Simulation summary

Task: estimate the RPBE ΔSCF on r²SCAN+rVV10 geometries result for a surface Rh atom (bonded to 9 Rh, and to Cl of the adsorbate; level with the adsorbate-free surface's top heavy atom; one of 4 alike) beside the adsorbed product of the step WCl5 → WCl4* + Cl* on bare Rh(111) slab (adsorbate coverage of 1.01 per nm²) (remark: its lab check passed, but had no case like this; the product may have lower forms).
Answer: E_B(Rh 3d5/2) (E_F = 0, calibrated to one experimental line) 306.89 eV and Rh 3d5/2 core-level shift with respect to the substrate line -0.33 eV